Calculations on Pd2AuIn in Fm-3m with PBE yield a mean density of states in a window of roughly ±0.2 eV centred on E_F of 0.368 states/eV per atom and a ⟨v_F⟩ of 9.256 10⁵ m/s.
With PBEsol, we obtain for HfNbCN in #187 a mean density of states in a window of roughly ±0.2 eV centred on E_F of 0.382 states/eV per atom and a ⟨v_F⟩ of 6.051 10⁵ m/s.
With PBE, we obtain for manganese (Mn) in #225 (remark: doubtful) a mean density of states in a window of roughly ±0.2 eV centred on E_F of 1.488 states/eV per atom, a ⟨v_F⟩ of 3.996 10⁵ m/s, a modulus of rigidity (Hill average) of 134.1 GPa, a Hill Young's modulus E_H of 347.6 GPa, a C11 of 400.5 GPa and a C12 of 227.0 GPa. In the lab, Mn (I-43m) shows a Young's modulus of 191 GPa (293 K, annealed). In the lab, Mn (α, cubic, I-43m) shows a shear modulus of 78 GPa.
With PBE, we obtain for a two-dimensional crystal of CrNbS4 (constrained to the CrNbSe4 lattice) a mean density of states in a window of roughly ±0.2 eV centred on E_F of 0.359 states/eV per atom, a spin polarization around the Fermi energy of 54.20 % and a maximum site-projected spin moment of 2.505 μB.
Calculations on SnV2CGe2 in #156 with rev-vdW-DF2 yield a mean density of states in a window of roughly ±0.2 eV centred on E_F of 0.750 states/eV per atom.
Calculations on LiGa in Fd-3m with LDA (VWN) (remark: doubtful) yield a mean density of states in a window of roughly ±0.2 eV centred on E_F of 0.149 states/eV per atom.
Calculations on InSn in #67 (at 1.5 GPa) with PBE yield a mean density of states in a window of roughly ±0.2 eV centred on E_F of 0.469 states/eV per atom and a ⟨v_F⟩ of 10.39 10⁵ m/s.
With vdW-DF-cx, we obtain for a sheet of Cu2Sb2Se5 a mean density of states in a window of roughly ±0.2 eV centred on E_F of 0.643 states/eV per atom.
Calculations on PtSeTe in P3m1 with LAK yield a mean density of states in a window of roughly ±0.2 eV centred on E_F of 0.261 states/eV per atom and a ⟨v_F⟩ of 5.325 10⁵ m/s.
With r2SCAN, we obtain for Ti2SeTe3 in #156 (constrained to the Mo2SeTe3 lattice) a mean density of states in a window of roughly ±0.2 eV centred on E_F of 0.520 states/eV per atom.
Calculations on cobalt monosilicide (CoSi) in #59 with PBEsol yield a mean density of states in a window of roughly ±0.2 eV centred on E_F of 0.721 states/eV per atom, a ⟨v_F⟩ of 2.640 10⁵ m/s, a spin polarization around the Fermi energy of 13.92 % and a maximum site-projected spin moment of 0.357 μB.
With PBEsol, we obtain for ZrTaC2 in #166 a mean density of states in a window of roughly ±0.2 eV centred on E_F of 0.284 states/eV per atom and a ⟨v_F⟩ of 7.233 10⁵ m/s.
With r2SCAN, we obtain for Ag6GaSb in #25 (-2.25% strain along the [100] axis, no transverse cell relaxation) a mean density of states in a window of roughly ±0.2 eV centred on E_F of 0.274 states/eV per atom, a strain energy of 3.966 meV atom⁻¹ and a uniaxial stress (tension positive) of -3.153 GPa.
With PBEsol, we obtain for HfZrCN in #160 (ε_biax = +3% in the (0001) plane, all other strains zero) a mean density of states in a window of roughly ±0.2 eV centred on E_F of 0.252 states/eV per atom, a ⟨v_F⟩ of 8.182 10⁵ m/s, a strain energy of 40.05 meV atom⁻¹ and a ⟨σ_∥⟩ (tension positive) of 16.80 GPa.
With PBE, we obtain for Ni2Zn2PAs in #99 a mean density of states in a window of roughly ±0.2 eV centred on E_F of 0.453 states/eV per atom.
Calculations on rock-salt zirconium nitride in #225 with TPSS yield a mean density of states in a window of roughly ±0.2 eV centred on E_F of 0.334 states/eV per atom and a ⟨v_F⟩ of 10.17 10⁵ m/s.
With LDA, we obtain for PdNi in #166 (-1% biaxial strain parallel to (0001)) a mean density of states in a window of roughly ±0.2 eV centred on E_F of 1.638 states/eV per atom, a ⟨v_F⟩ of 2.941 10⁵ m/s, a spin polarization around the Fermi energy of -69.05 %, a maximum site-projected spin moment of 0.736 μB, a strain energy of 3.327 meV atom⁻¹ and a ⟨σ_∥⟩ (tension positive) of -4.268 GPa.
With PBEsol, we obtain for NbTaSe2Te2 in #187 a mean density of states in a window of roughly ±0.2 eV centred on E_F of 1.054 states/eV per atom.
Calculations on TaWS2Se2 in P3m1 (-3% biaxial strain in the (0001) plane) with PBE+D3(BJ) yield a mean density of states in a window of roughly ±0.2 eV centred on E_F of 0.456 states/eV per atom, a strain energy of 29.25 meV atom⁻¹ and a ⟨σ_∥⟩ (tension positive) of -8.295 GPa.
With SCAN, we obtain for Mg3In in #221 (constrained to the Ag3In lattice) a mean density of states in a window of roughly ±0.2 eV centred on E_F of 0.330 states/eV per atom and a ⟨v_F⟩ of 10.17 10⁵ m/s.
With PBE, we obtain for AuCu3Sb4 in #10 a mean density of states in a window of roughly ±0.2 eV centred on E_F of 0.434 states/eV per atom.
Calculations on BiAlSe3 in #167 (constrained to the YAlSe3 lattice) with PBEsol (remark: doubtful) yield a mean density of states in a window of roughly ±0.2 eV centred on E_F of 0.117 states/eV per atom.
Calculations on WPtSe4 in #10 (at 1.5 GPa) with r²SCAN+rVV10 yield a mean density of states in a window of roughly ±0.2 eV centred on E_F of 0.515 states/eV per atom.
With AM05, we obtain for ScMg3 in #221 a mean density of states in a window of roughly ±0.2 eV centred on E_F of 0.903 states/eV per atom, a modulus of rigidity (Hill average) of 17.06 GPa, a Hill Young's modulus E_H of 45.44 GPa, a C11 of 48.29 GPa, a C12 of 43.46 GPa and a C44 of 45.93 GPa.